Calculated properties

alpha-quartz germanium dioxide [No. 154], (0001) surface, 7.7 Å film by optB86b-vdW -> ionization potential (IP) 8.4 eV
rhombohedral NaLiNb$_2$O$_6$ [No. 146], tantalum on the niobium site (site 2 of 2), 1 in 8 by AM05 (remark: doubtful: it includes the strain energy of another functional's geometry) -> substitution energy E$_{sub}$ -0.7 eV